Calculations on an O atom (bonded to 1 In, 1 Ga and 2 Zn; 3.25 Å from the defect) at interstitial H (charge -1; as a hydroxyl; nearest metals In at 2.5 Å, Ga at 2.6 Å, Ga at 2.7 Å, In at 2.8 Å and Ga at 2.9 Å) in amorphous InGaZnO4 with r2SCAN meta-GGA (remark: such values missed their lab check; a learned potential made the glass; metals trap two of the electrons, and in HSE06 such forms are almost never as stable as charge +1) yield a NQCC C_Q for ¹⁷O of 2.43 MHz and a quadrupolar asymmetry parameter ηQ of 0.26.